First-principles data

PBEsol predicts that Sr₂Ca₂Ga₃GeN₄ (Pm) has an average Ga-site bond length (first coordination sphere) of 1.853 Å. r2SCAN predicts that Ga₄N₃P (Amm2) (remark: doubtful: the result may have an error that comes from the set-up or the analysis) has an average Ga-site bond length (first coordination sphere) of 2.046 Å.